Calculated properties

Within GGA-PBEsol, the (0001) surface of rhombohedral Sb (R-3m) (7.4 Å film) is found to have a mean distance to the nearest neighbour of 2.912 Å, a distance between the film's outermost nuclei of 5.213 Å and a shortest distance between two atoms of 2.912 Å. A (110) film of FeCo (about 10 Å thick, with Ti for the outermost Co) was studied in GGA-PBEsol (remark: doubtful), where its mean distance to the nearest neighbour equals 2.405 Å, its height between the outermost atoms equals 8.371 Å and its distance from a replaced site to the nearest atom of the rest of the film equals 2.459 Å.